PBE+D3(BJ) run on ordered CdSe0.5Te0.5 (P3m1, No. 156), pressure: 8 GPa finished: mean atomic volume = 27.4 Å³ per atom
SevenNet-l3i5 (machine-learned potential) run on Ta4Co6RhCu (Cm, No. 8), under biaxial strain of -0.8% in the (100) plane finished: mean atomic volume = 13.1 Å³ per atom
GW (G0W0@PBE) run on TiSi5C6 (P3m1, No. 156) finished: calculated band gap = 1.93 eV
DFT-PBE run on Hf2ZrSiO8 (Pmm2, No. 25) finished: calculated smallest valence-to-conduction band gap at the same k-point = 1.651 eV
DFT-r2SCAN run on Fe4Ni (R-3m, No. 166), pressure: 6 GPa finished: net spin moment = 2.37 μ_B/atom; vs experiment: Fe0.8Ni0.2 (alloy) at ambient pressure: saturation moment per atom 2.22 μB
DFT (LDA) run on perovskite CsCaF3, under biaxial strain of +3% in the (001) plane (remark: doubtful) finished: reciprocal of the direction-averaged inverse hole effective mass = 3.570 m₀
PET-OMat-S (machine-learned potential) run on BeZnSe2 (P3m1, No. 156) finished: mean atomic volume = 20.4 Å³ per atom
WC run on Al3NP2 (P3m1, No. 156) (remark: doubtful: it includes the strain energy of another functional's geometry) finished: formation energy per atom = -0.61 eV atom⁻¹
PBE0 run on In2CS (P3m1) finished: calculated band gap = 1.10 eV
MACE-MPA-0 (machine-learned potential) run on LaLuN2 (P4/mmm, No. 123) finished: lowest Γ-point phonon frequency excluding acoustic modes (imaginary reported as negative) = -201.5 cm-1
DFT-HSE06 run on ZnSiN2 (R3m) finished: calculated band gap = 1.97 eV
DFT-PBE run on LaScO3 (P3m1, No. 156) finished: me* = 1.04 m₀